{"compound": "Ag(111) (clean surface)", "system": "surface Ag atom (bonded to 2 H and 9 Ag; 0.1 Å above the adsorbate-free surface's top heavy atom) beside the adsorbed product of the step H2 → H* + H* (H2 dissociates at a bond to H), surface coverage 0.87 nm⁻²", "method": "r2SCAN+rVV10", "remark": "the product may have lower forms", "length of the Ag–H bond [angstrom]": 1.91, "minimum Ag–Ag bond length [angstrom]": 2.89, "length of the longest silver–silver bond [angstrom]": 2.99}